DFT results

[HSE06@PBE] cubic NaH in Fm-3m, +1% biaxial strain parallel to (001), zero out-of-plane strain: computed energy gap = 4.8 eV
[PET-OMat-S (machine-learned potential)] In2Mn2N3Cl3 in P-6m2 (remark: without LO-TO splitting): maximum zone-center phonon frequency (no LO-TO splitting) = 510 cm^-1
[SevenNet-l3i5 (machine-learned potential)] orthorhombic ordered Ta0.5Nb0.5Ni3 in Pmm2, under biaxial strain of -0.75% in the (100) plane: cell volume per atom = 12 Å3/atom
[PET-OMat-S (machine-learned potential)] orthorhombic Nb2WRuO8 in Cmm2, under biaxial strain of +1% in the (001) plane: cell volume per atom = 12 Å3/atom